Simulation summary

At the DFT (PBEsol) level, PuNTe (P4/nmm) (+3% biaxial strain in the (001) plane, other dimensions held) shows a computed band gap of 0.00 eV.